DFT results

Q: What does PET-OMat-S (machine-learned potential) give for Au_Pt (next to 2 Ga, 8 Pt and 2 Ti) in TiPt₆Ga [P4/mmm] (1 in 24)?
A: The energy of substitution is 0.70 eV.

Q: What does PET-MAD-S 1.6 (machine-learned potential) give for Pb_In (site 3 of 4) in LaY₂In₉ [P4/mmm] (1 in 18)?
A: The energy of substitution is 0.25 eV.

Task: estimate the GGA-PBEsol result for Cs_K in RbK₂I₃ [Immm] (1 in 10) (remark: doubtful: it relaxed to a cell whose proportions differ from the given one's by over 8%).
Answer: energy of substitution -0.10 eV

Task: estimate the r2SCAN+SOC result for substitutional Rb on the K site in KCdCO3F [P-6c2] (substituted fraction x = 1/6).
Answer: energy of substitution 0.05 eV

Q: What does r²SCAN give for Ta substituting for Ti in ZrTiSi2O8 [Cm] (1 in 4)?
A: The energy of substitution is 1.38 eV.

Task: estimate the GGA-PBEsol result for H substituting for O (next to 1 Si) in SnGeSi2O8 [P-4] (1 in 16).
Answer: energy of substitution 4.21 eV

Q: What does WC give for Fe_Mn (site 2 of 2) in γ-MnP₄ (1 in 8) (remark: doubtful: it includes the strain energy of another functional's geometry)?
A: The energy of substitution is 0.48 eV.

Q: What does GGA-PBEsol give for Al_Zn in Sr₂Zn₂Sb₂O [P6₃/mmc] (1 in 12)?
A: The energy of substitution is 0.04 eV.

Q: What does GGA-PBEsol give for Ge_Si in Zr₃SiN [Cmcm] (1 in 6)?
A: The energy of substitution is 0.03 eV.

Task: estimate the MACE-MPA-0 (machine-learned potential) result for Au_Ni in CoNi₂Cu₃Al₆ [Cmmm] (1 in 4).
Answer: energy of substitution 1.12 eV

Q: What does rVV10 give for Cd_Ta (site 2 of 2) in 4Hb-TaS₂ (1 in 12)?
A: The energy of substitution is 3.48 eV.

Task: estimate the r2SCAN+rVV10 result for S_Sb in SbAs₃Te₆ [P2₁/m] (1 in 4) (remark: doubtful: it includes the strain energy of another functional's geometry).
Answer: energy of substitution 1.28 eV

Q: What does GGA-PBEsol give for Mn_Fe in Mg₂FeTaO₆ [R3] (1 in 4) (remark: not the ground state)?
A: The energy of substitution is -0.85 eV.

Q: What does HSE06 give for Si_Ga (site 1 of 2) in In₂GaAs₃ [R3] (1 in 4) (remark: doubtful: it includes the strain energy of another functional's geometry)?
A: The energy of substitution is 1.73 eV.

Q: What does SevenNet-0 (machine-learned potential) give for As substituting for Te (next to 3 Cu and 1 Ga) in CuGaTe2 [P3m1] (1 in 18)?
A: The energy of substitution is 0.58 eV.

Task: estimate the r²SCAN result for Ti_Ta in Ba₃Ta₂O₈ [R-3m] (1 in 4).
Answer: energy of substitution 2.48 eV